{"compound": "H2O on Rh(211) with 5.6 preadsorbed Cl atoms per nm²", "system": "periodic surface cell of 1.07 square nanometres", "method": "RPBE//rev-vdW-DF2", "remark": "the same calculation in rev-vdW-DF2 missed its lab check on clean surfaces", "binding energy to the surface (negative if bound) [eV]": -0.20, "ΔΔE_ads vs. clean surface (positive = weaker binding) [eV]": 0.03}
{"compound": "MoH2Cp2 adsorbed on Mo(321) precovered with 6.6 CO per nm²", "system": "periodic surface cell of 1.67 square nanometres", "method": "rev-vdW-DF2", "remark": "this method missed its lab check on clean surfaces; an adsorbate's ring lies on the surface, and has nearly left its metal", "binding energy to the surface (negative if bound) [eV]": -3.55}
{"compound": "adsorbed PH3 on a bare α-Al2O3 (1-102) surface", "system": "molecularly adsorbed at 0.82 per nm²", "method": "ωB97M-V//r²SCAN+rVV10", "remark": "not checked against measurements", "ΔE_ads (negative means binding) [eV]": -0.87}
{"compound": "Ir(MeCp)(cod) adsorbed on Ir(111) precovered with 5.6 CO per nm²", "system": "1.61 nm² cell, cod: 1,5-cyclooctadiene", "method": "RPBE//rev-vdW-DF2", "remark": "the same calculation in rev-vdW-DF2 missed its lab check on clean surfaces", "binding energy to the surface (negative if bound) [eV]": 0.91, "ΔΔE_ads vs. clean surface (positive = weaker binding) [eV]": 0.47}
{"compound": "NiCp(NO) adsorbed on Ni/Si-terminated NiSi(111) precovered with 5.2 Cl per nm²", "system": "1.16 nm² cell", "method": "RPBE//rev-vdW-DF2", "remark": "the same calculation in rev-vdW-DF2 missed its lab check on clean surfaces; the layer rearranges into a higher form than its reference, and a lower one may exist; the search may have missed a lower arrangement of the layer", "binding energy to the surface (negative if bound) [eV]": 0.42, "ΔΔE_ads vs. clean surface (positive = weaker binding) [eV]": 1.74}
{"compound": "Ru(CH2CHCHCH2)(CO)3 on the (0001) surface of ruthenium precovered with 7.5 CO species per nm²", "system": "periodic surface cell of 1.59 square nanometres", "method": "RPBE//rev-vdW-DF2", "remark": "the same calculation in rev-vdW-DF2 missed its lab check on clean surfaces", "binding energy to the surface (negative if bound) [eV]": 0.78}